Simulation summary

Ba24CuSn7O40 (I-4) was studied in r²SCAN, where its bulk modulus K equals 48 GPa.
tetragonal MgAuCd₂ (I4/mmm) was studied in r²SCAN, where its bulk modulus K equals 75 GPa.